Q: What does DD-RSH-CAM+SOC give for BiSbIn2O6 in Pmn2_1, orthorhombic (+2% uniaxial strain along [001])?
A: The calculated bandgap energy is 3.4 eV.

Q: What does HSE06 give for MgAl3 in Fmmm, orthorhombic?
A: The calculated bandgap energy is 0.0 eV.